Formula; Case; Theory; Remark; Result
α-cristobalite SiO2(101) surface with a single-silanol density of 4.9 nm⁻²; "reaction O-GeH3* + O3 → O-GeH2(OOOH)* (oxidant's insertion; following O-H* + Ge2H6 → O-GeH3* + GeH4; the grafted Ge is bonded to one O of the surface; GeH3 = germyl), 1.63 nm² surface cell"; HSE06-D3(BJ)//r2SCAN+rVV10; not checked against measurements; "energy of adsorption before reaction, with negative values for bound states -0.25 eV; overall reaction energy, from the separated reactants to the product -3.09 eV; reaction energy relative to the separated reactants, product at the best site found -3.34 eV"
H-passivated Ge(110); reaction GaCH3(g) + H* → GaH(CH3)* (insertion in a surface bond) at a surface Ge atom, 1.36 nm² surface cell; ωB97M-V//r2SCAN+rVV10; not checked against measurements; "energy of adsorption before reaction, with negative values for bound states -0.20 eV; overall reaction energy, from the separated reactants to the product -1.29 eV"
H/Si(100)-(2×1) with H-Si-Si-H dimers; "etch step (*Si)2(*SiH)SnH + HCl(g) → (*Si)(*SiH)SnHCl + *SiH (HCl breaking the Sn-Si back bond; Sn in place of the reacting Si atom), 1.18 nm² surface cell"; RPBE//r2SCAN+rVV10; not checked against measurements; "energy change on adsorption of the intact reactant (negative if bound) 0.12 eV; energy of the product state with respect to the non-interacting reactants 0.26 eV"
hydroxylated m-HfO2(-111) slab carrying 2.3 terminal OH and 2.3 bridging OH groups per square nanometre; reaction O-H* + SiH(NMe2)3 → O-SiH(NMe2)2* + HNMe2 (first ligand exchange), 1.31 nm² supercell; HSE06-D3(BJ)//r2SCAN+rVV10; not checked against measurements; "energy change on reactant adsorption (adsorbed minus separated) -1.40 eV; reaction energy from separated reactants to separated products at the most favorable site found -1.86 eV"